Computed values

PBEsol predicts that F diffusion along the Σ7 (21-30)[0001] symmetric tilt grain boundary in hcp Ru (remark: the same calculation in r2SCAN missed its lab check) has a segregation energy relative to the most stable site in bulk Ru (negative = favourable) of -2.23 eV.